{"compound": "the reaction ZrCp2Cl2* → ZrCpCl2* + (Cp)* on Al-terminated D023-ZrAl3(110)", "method": "harmonic transition-state theory on r2SCAN+rVV10//rev-vdW-DF2", "remark": "the same calculation in rev-vdW-DF2 missed its lab check on barriers; DFT didn't follow the whole path", "log10(k_1/s⁻¹), forward step, T = 200 °C": 0.3, "log10(k_1/s⁻¹), forward step, T = 300 °C": 2.6, "log10(k_1/s⁻¹), forward step, T = 400 °C": 4.3, "log10 of the reverse rate constant in s⁻¹ at 300 °C, per site at unit coverages": -3.0, "log10 γ at 300 °C, γ = reaction probability per gas-surface collision": -6.1}
{"compound": "zircon-type HfSiO4", "system": "aluminum replacing silicon neighboring a silicon-on-hafnium antisite defect, charge 0, spin 1/2, about C1 symmetry, nucleus: Al with 4 O at 1.73 to 1.87 Å, part of the defect, 1.87 Å from the atom with the most spin", "method": "DD-PBE0 on HSE06 geometries", "remark": "a lower, rearranged state exists", "net unpaired spin inside the atomic Voronoi polyhedron [electrons]": -0.002}
{"compound": "6-layer stack of BN in Ab Bc Ca Bc Ca Ab stacking", "system": "stacking sequence read from the bottom up, capital letters denote anions", "method": "r2SCAN+rVV10", "remark": "not checked against measurements", "interlayer adhesion energy per interface [meV Å⁻²]": 21.71}
{"compound": "the aqueous reaction HCl + Zn(OH)(TeH)(H2O)2 → ZnCl(OH)(H2O)2 + TeH2", "system": "undissociated molecules at 1 mol/L in pure water, no explicit solvent", "method": "PBE0-D3(BJ)/SMD//B3LYP-D4", "remark": "checked against only a few measurements", "Gibbs free energy of reaction at 25 °C [kJ/mol]": -30.4}
{"compound": "BAs:S (F-43m, [S] = 1.1×10²¹ cm⁻³, 3.12% of the As sublattice)", "system": "periodic dopants in charge state q = 0, undoped lattice parameters from r2SCAN", "method": "r2SCAN meta-GGA", "remark": "not checked against measurements", "spin-orbit correction to the Fermi energy measured from the conduction band minimum of the undoped host with rigid bands at the same electron density [eV]": 0.000}
{"compound": "HfO2", "space_group": "Pca21", "system": "N on O's site next to Zr on Hf's site, charge 0, spin 1/2, on the O site with 3 Hf at a mean 2.10 Å, about C1 symmetry, nucleus: O with 1 Zr at 2.04 Å and 2 Hf at 2.13 to 2.16 Å, 2.68 Å from the atom with the most spin", "method": "HSE06 hybrid DFT", "remark": "the electron may be partly the host's own", "p-projected spin magnetization within the atom's PAW sphere [electrons]": 0.034}
{"compound": "bixbyite In2O3", "space_group": "Ia-3", "system": "aluminum replacing indium neighboring nitrogen replacing oxygen, charge +2, C1 symmetry, local vibrational mode: the highest of 3 found about its light atoms, mainly a stretch of O-N", "method": "RPBE at r2SCAN's lattice", "remark": "its lab check passed, but had no case like this", "ω_harm [cm-1]": 1007}
{"compound": "α-Al2O3", "space_group": "R-3c", "system": "technetium replacing aluminum, μ_tot(q = -1) = 1 μB, μ_tot(q = -2) = 0 μB", "method": "r2SCAN meta-GGA", "remark": "this method missed its lab check", "(−/2−) level relative to the valence band maximum [eV]": 6.07, "(−/2−) level's depth below the conduction band minimum [eV]": 1.08}
{"compound": "the reaction AlCpCl2* → AlCpCl* + Cl* on Al-terminated Ni2Al3(10-11)", "method": "rev-vdW-DF2", "remark": "this method puts whole depositions too far uphill", "reaction energy relative to isolated adsorbed species, without coadsorbate interactions [eV]": -0.13}
{"compound": "amorphous 1:1:4 indium-gallium-zinc oxide", "system": "O atom (bonded to 1 Ga and 2 Zn; 2.70 Å from the defect) at interstitial H (charge -1; as H on metal; nearest metals Zn at 1.6 Å, Zn at 1.7 Å, In at 2.9 Å, In at 2.9 Å and Zn at 3.0 Å)", "method": "r2SCAN meta-GGA", "remark": "not checked against measurements; a learned potential made the glass; usually not the lowest form at this charge; without the cell's charged background, about 0.2 eV higher per unit of positive charge; with the core hole its sign may differ", "initial-state O 1s binding energy relative to the average for oxygen in the defect-free film [eV]": -0.09, "initial-state O 1s core-level binding energy shift relative to the same atom in the defect-free structure [eV]": -0.08}
{"compound": "layered hexagonal GaN alloyed with Zn and Ti (8.33% and 8.33% of the cation sublattice, respectively), flat layers imposed", "system": "epitaxially strained to the (0001) plane of the wurtzite phase at 0% biaxial strain, single Ga40Zn4Ti4N48 SQS", "method": "DFT (PBEsol)", "remark": "not checked against measurements", "ΔE vs. wurtzite film [meV per formula unit]": 441.0}
{"compound": "transition state of the gas-phase protolysis Rh(CH2CHCHCH2)Cp + CH3SH → Rh(CH2CHCHCH2)(CH3S) + CpH", "system": "singlet pathway", "method": "ωB97X-D3(BJ)", "H-C distance (forming bond) [Å]": 1.33, "MBO(H···C) for the bond being formed": 0.49}
{"compound": "bare (111)-oriented Ir", "system": "band of the Ir-H stretch of IrH bonded to 9 Ir (one mode per cell) at the reacting site before the step Et* + H* → C2H6 (earlier: C2H6 dissociates at a bond to H), 1.0 nm² supercell", "method": "r2SCAN+rVV10", "remark": "such values missed their lab check in r2SCAN+rVV10", "harmonic vibrational wavenumber ν̃ [cm-1]": 2198, "anharmonicity-corrected wavenumber (Morse model) [cm-1]": 2114, "harmonic wavenumber ν̃ of the deuterated analogue (D instead of H) [cm-1]": 1558}
{"compound": "VSi2", "space_group": "P6222", "system": "randomly distributed O interstitials, concentration of 3.2 per 100 lattice sites, magnetic moments initialized parallel, no lattice vibrations, isotropic average", "method": "r2SCAN + Kubo-Greenwood on PBEsol geometries", "remark": "not checked against measurements; the host has few or slow carriers, so it may be off severalfold; the interstitials may not be on their most stable site; another site could change it twofold or more; this functional tends to overestimate metals' moments", "residual electrical resistivity of the up-spin subband alone (initial moments taken as spin up) [micro-ohm cm]": 330, "residual resistivity ρ_↓ of the spin channel antiparallel to the initial magnetic moments [micro-ohm cm]": 290}
{"compound": "amorphous In-Ga oxide (In:Ga = 1:5)", "system": "O atom (bonded to 2 In and 1 Ga; 3.31 Å from the defect) at an O vacancy holding two H (charge +2; as one H on metal and a hydroxyl; the missing O was bonded to 3 Ga; nearest metals Ga at 1.9 Å, Ga at 2.2 Å, Ga at 2.3 Å, In at 3.5 Å and Ga at 3.7 Å)", "method": "r2SCAN meta-GGA", "remark": "not checked against measurements; a learned potential made the glass; without the cell's charged background, about 0.2 eV higher per unit of positive charge; with the core hole its sign may differ", "initial-state O 1s binding energy relative to the average for oxygen in the defect-free film [eV]": -0.20, "initial-state O 1s core-level binding energy shift relative to the same atom in the defect-free structure [eV]": 0.45}
{"compound": "non-crystalline In-Zn oxide of metal composition In:Zn = 2:1", "system": "O atom (neighbours Zn at 1.91 Å (which has 5 O), Zn at 1.92 Å (4 O), In at 2.24 Å (4 O); 3.1 Å from the defect) at an O vacancy (charge 0; the missing O was bonded to 3 In; nearest metals In at 1.3 Å, In at 1.7 Å, In at 3.4 Å, Zn at 3.5 Å and In at 3.5 Å)", "method": "r2SCAN meta-GGA", "remark": "such values missed their lab check; a learned potential made the glass; the structure isn't a minimum in HSE06; it may ionize in a larger cell; includes a lasting rearrangement of the glass", "¹⁷O C_Q [MHz]": 2.56, "electric-field-gradient (EFG) asymmetry η": 0.33}
{"compound": "zinc-blende GaAs", "space_group": "F-43m", "system": "As on Ga's site next to Cu on Ga's site, charge 0, atom: As with 4 As at 2.49 to 2.50 Å, part of the defect", "method": "r2SCAN meta-GGA", "ground-state Bader charge of As [e]": 0.07, "defect-induced change in the Bader charge on arsenic [e]": 0.74}
{"compound": "gas-phase reaction Sb(N(CH3)2)3 + H → Sb(CH3NCH2)(N(CH3)2)2 + H2", "method": "ωB97X-D3(BJ)", "S(TS) − S(separated reactants) at 298 K and 1 bar on the doublet spin surface [J/(mol K)]": -89.7, "zero-point energy correction to the activation enthalpy from separated reactants (doublet pathway) [kJ/mol]": -5.9}
{"compound": "reaction Ru(MeCp)2* → Ru(cyclo[C(CH2)CHCHCHCH])(MeCp)* + H* on Ru(0001) precovered with 7.5 NH per nm²", "system": "1.59 nm² surface supercell", "method": "r2SCAN+rVV10//rev-vdW-DF2", "remark": "the same calculation in rev-vdW-DF2 missed its lab check on clean surfaces' barriers; the layer has a lower arrangement that the search missed; any barrier to entering the layer is left out", "TS energy vs. gas-phase reactant [eV]": -0.37}
{"compound": "InAlP2 (P-4m2) with 1.56% of the P sites occupied by O (3.4×10²⁰ cm⁻³)", "system": "ordered alloy, neutral dopants in a periodic supercell, undoped r2SCAN lattice parameters, without SOC", "method": "LAK on r2SCAN geometries", "remark": "not checked against measurements", "conduction band velocity renormalization v/v_undoped at the nominal Fermi level for one electron per dopant (corrected for Brillouin-zone folding)": 0.98, "unfolded conduction band (CB) weight at the Fermi level for an electron density equal to the dopant density [%]": 92, "O contribution to the conduction band at the energy reached by filling it with one electron per dopant [%]": 0.5, "projection of the pristine host conduction band onto the atom the dopant replaces, at the Fermi energy assuming one electron per dopant [%]": 0.6}
{"compound": "HCOOH(ads) → HCO(ads) + OH(ads) on EtCp-precovered Mo(110) (2.3 (EtCp) per nm²)", "system": "1.75 nm² surface supercell", "method": "harmonic transition-state theory on RPBE//rev-vdW-DF2", "log10(k_1/s⁻¹), forward step, T = 200 °C": 3.1, "log10(k_1/s⁻¹), forward step, T = 300 °C": 4.9, "log10(k_1/s⁻¹), forward step, T = 400 °C": 6.1, "log10 of the reverse rate constant in s⁻¹ at 300 °C, per site at unit coverages": -2.3}
{"compound": "nitrided SiO2 on Si0.75Ge0.25(110) coherently strained to Si", "system": "N dangling bond (backed by two Si) (charge 0; spin moment 1 μB; 0.2 Å into the Si0.75Ge0.25 from the interface; nearest its centre are N at 0.0 Å, Si at 1.7 Å and Si at 1.7 Å) in a stack", "method": "PBEsol on HSE06 geometries", "remark": "atoms' shifts narrowly missed their lab check; one small model of the interface; the defect has rebonded away from its first site", "defect-induced initial-state O 1s binding-energy shift for one atom 2.8 Å from the defect center (higher-valued of 2 site types at that distance) [eV]": 0.26, "change in initial-state Si 2p binding energy caused by the defect at one atom 2.9 Å from its centre [eV]": -0.19, "change in initial-state Si 2p binding energy caused by the defect at one atom 3.4 Å from its centre [eV]": -0.03, "change in initial-state Si 2p binding energy caused by the defect at one atom 3.5 Å from its centre [eV]": -0.11, "change in initial-state O 1s binding energy caused by the defect at one atom 3.6 Å from its centre [eV]": 0.15, "change in initial-state Si 2p binding energy caused by the defect at one atom 3.7 Å from its centre [eV]": 0.29}
{"compound": "AlN", "system": "magnesium replacing aluminum neighboring scandium replacing aluminum, charge 0, spin 1/2, about Cs symmetry, nucleus: Al with 4 N at 1.89 to 1.90 Å, 2.86 Å from the atom with the most spin", "method": "DD-PBE0 on HSE06 geometries", "quadrupole coupling constant C_Q(²⁷Al) [MHz]": 1.51, "net unpaired spin inside the atomic Voronoi polyhedron [electrons]": -0.004}
{"compound": "4H-SiC", "system": "magnesium replacing silicon neighboring interstitial fluorine, k configuration on the Si sublattice, M(q = 0) = 1 μ_B, M(q = -1) = 0 μ_B", "method": "HISS", "remark": "this method missed its lab check", "(0/−) level relative to the valence band maximum [eV]": 1.40, "(0/−) level's depth below the conduction band minimum [eV]": 2.28}
{"compound": "La on Hf's site in a stack of monoclinic HfO2(010) between Mo(110) electrodes", "system": "in monoclinic HfO2, 8.0 Å from the outermost electrode layer at interface 1, site with 7 O nearest neighbours, areal density 9.4×10¹³ cm⁻²", "method": "r2SCAN meta-GGA", "remark": "one site in one model", "charge state q(E_F = E_F,electrode) [e]": -1, "number of electrons transferred from the defect to the electrode (Bader)": -0.23, "lanthanum Bader charge [e]": 2.14, "nearest-neighbour distance of the La atom (La–O) [Å]": 2.230}
{"compound": "gas-phase formation of Hf(OH)4 and CH3OH from Hf(CH3O)(OH)3 and H2O by protonolysis", "method": "r2SCAN-D4//ωB97X-D3(BJ)", "remark": "the same calculation in ωB97M-V missed its lab check on activation energies; the saddle lies below the separated products", "activation enthalpy at 298 K relative to the separated reactants on the singlet surface [kJ/mol]": -25.1}
{"compound": "NiGe", "space_group": "Pnma", "system": "MnP-type structure, axes b < a < c, in tension along [100], other stresses relaxed", "method": "r2SCAN meta-GGA", "remark": "this method missed its lab check", "tensile σ_ideal (first true-stress peak) [GPa]": 14.6, "ideal strength to Young's modulus ratio": 0.105}
{"compound": "α-cristobalite SiO2(101) with OSiMe3 and OH coverages of 2.4 and 2.4 nm⁻²", "system": "O atom (in C5H5F3O2; bonded to H and C; donating an H bond to O) of reacted trifluoroacetylacetone (enol) (turned into C6H8F3O2 (with CH3 from the slab, on Si)), coverage 0.61 × 10¹⁴ cm⁻²", "method": "r2SCAN ΔSCF on r2SCAN+rVV10 geometries", "remark": "its lab check passed, but had no case like this; one of several forms of this termination; other products may be lower", "E_B(O 1s) (adsorbate-free surface E_vac = 0, calibrated to one experimental line) [eV]": 538.15, "O 1s CLS relative to the substrate component [eV]": 0.88, "initial-state O 1s chemical shift referenced to the substrate signal [eV]": 0.56, "O 1s core-level shift from the substrate line (final-state part only) [eV]": 0.32}
{"compound": "ZnO", "system": "palladium replacing zinc, charge 0, spin 1, about Cs symmetry, nucleus: O with 4 Zn at 1.97 to 1.99 Å, 5.11 Å from the atom with the most spin, mean of 3 alike", "method": "r2SCAN on HSE06 geometries", "e²qQ/h for ¹⁷O [MHz]": 0.13, "net unpaired spin inside the atomic Voronoi polyhedron [electrons]": 0.005}
{"compound": "gaseous Al(tBu)", "system": "name: (tert-butyl)aluminium", "method": "G0W0@ωB97X-D3(BJ)//ωB97X-D3(BJ)", "remark": "not checked against measurements", "binding energy of occupied level 8, counted from the highest, with levels of like energy grouped [eV]": 17.9, "binding energy of occupied level 9, counted from the highest, with levels of like energy grouped [eV]": 22.2, "binding energy of occupied level 10, counted from the highest, with levels of like energy grouped [eV]": 24.9}
{"compound": "rutile SnO2(110) hydroxylated to 4.7 terminal OH and 4.7 bridging OH per nm²", "system": "O atom (in CH4GaO; bonded to H and Ga; accepting an H bond from O, donating an H bond to O) of the adsorbed product of the step O-GaMe2* + H2O → O-GaMe(OH)* + CH4 (earlier: GaMe3 binds at O-H and loses Me as CH4), coverage 0.78 × 10¹⁴ cm⁻²", "method": "HSE06 ΔSCF on r2SCAN+rVV10 geometries", "remark": "its lab check passed, but had no case like this; the product may have lower forms", "E_B(O 1s) (adsorbate-free surface E_vac = 0, calibrated to one experimental line) [eV]": 536.62, "O 1s CLS relative to the substrate component [eV]": 0.58}
{"compound": "fragmentation of surface-bound SiH3CH3 into surface-bound CH3 and SiH3 on silicon-terminated NbSi2(10-12) with 13.7 predeposited silicon atoms per square nanometer", "system": "1.53 nm² surface supercell", "method": "harmonic transition-state theory on RPBE//rev-vdW-DF2", "remark": "the surface itself rearranges; the layer rearranges into a higher form than its reference, and a lower one may exist; the layer has a lower arrangement that the search missed", "log10 of the reverse rate constant in s⁻¹ at 300 °C, per site at unit coverages": -13.3}